crystal & case & theory & remark & out-of-plane polar cation-anion offset in cation plane 2 [Å] & out-of-plane polar cation-anion offset in cation plane 3 [Å] & out-of-plane polar cation-anion offset in cation plane 4 [Å] & out-of-plane polar cation-anion offset in cation plane 5 [Å] & out-of-plane polar cation-anion offset in cation plane 6 [Å] & out-of-plane polar cation-anion offset in cation plane 7 [Å] \\
\hline
shorted FeCAP made of (001)-oriented Pca21 Hf$_{0.5}$Zr$_{0.5}$O$_2$ and Mo(110) electrodes & 8 cation planes thick, ordered alloy, bcc Mo strained to fit the film, abrupt single-domain model, polarization counted from cubic fluorite, polarized from bottom to top, with one added O atom between cation planes 5 and 6 from the bottom, one per 79 Å², neutral cell, planes counted from the interface that the polarization points away from & r2SCAN+rVV10 & not checked against measurements; the added atom left the layer that it was put in; the defect may be spread over several sites & 0.32 & 0.33 & 0.34 & 0.35 & 0.35 & 0.27 \\
a shorted capacitor of polar (Pca21) Hf0.5Zr0.5O2 (001) between W(110) electrodes & 8 cation planes thick, ordered alloy, bcc W strained to fit the film, abrupt single-domain model, polarization counted from cubic fluorite, polarized from bottom to top, with one added O atom between cation planes 5 and 6 from the bottom, one per 79 Å², neutral cell, planes counted from the interface that the polarization points away from & r2SCAN+rVV10 & not checked against measurements & 0.32 & 0.33 & 0.34 & 0.34 & 0.23 & 0.19 \\
FE Hf$_{0.5}$Zr$_{0.5}$O$_2$(001) (Pca2_1) between (001)-oriented niobium plates with no voltage across them & 8 cation planes thick, ordered alloy, bcc Nb strained to fit the film, abrupt single-domain model, polarization counted from cubic fluorite, planes counted from the interface that the polarization points away from & r2SCAN+rVV10 & not checked against measurements & 0.26 & 0.27 & 0.27 & 0.28 & 0.28 & 0.28 \\
polar Pca2_1 Hf$_{0.5}$Zr$_{0.5}$O$_2$(001) slab between the N faces of two TiN(111) electrodes shorted together & 8 cation planes thick, ordered alloy, rock-salt TiN strained to fit the film, abrupt single-domain model, polarization counted from cubic fluorite, with 1/2 H added for each outermost cation at its top interface, polarized away from the top interface, planes counted from the interface that the polarization points away from & r2SCAN+rVV10 & not checked against measurements; an electrode reconstructed & 0.43 & 0.39 & 0.40 & 0.40 & 0.42 & 0.42 \\